Ni3Sn4 in C2/m, No. 12, Ni3Sn4-type structure, axes b < c < a, β = 105°, in shear on (010) along [001], other stresses relaxed by r2SCAN -> Ni-Sn bond length (most elongated bond of this type) under a shear strain of 0% 2.675 Å, Ni-Sn bond length (most elongated bond of this type) under a shear strain of 1.4% 2.686 Å, Ni-Sn bond length (most elongated bond of this type) under a shear strain of 3.5% 2.706 Å, Ni-Sn bond length (most elongated bond of this type) under a shear strain of 7% 2.746 Å, Ni-Sn bond length (most elongated bond of this type) under a shear strain of 10.5% 2.794 Å, Ni-Sn bond length (most elongated bond of this type) under a shear strain of 14% 2.849 Å